Calculated properties

When Si2H6 adsorbed on Si-terminated Mo3Si(110) precovered with 3.7 N(CH3)2 per nm² (1.35 nm² cell) is calculated with rev-vdW-DF2 (remark: the layer rearranges into a higher form than its reference, and a lower one may exist; an adsorbate has partly split; an adsorbed state may be short-lived; the search may have missed a lower arrangement of the layer), the shortest bond from adsorbate Si to surface Mo is 2.61 Å, the shortest bond from adsorbate Si to surface Si is 2.63 Å, the shortest bond from adsorbate H to surface Mo is 1.81 Å, the longest Si-H bond length within the adsorbate is 1.66 Å and the Si-Si bond length within the adsorbate is 2.92 Å.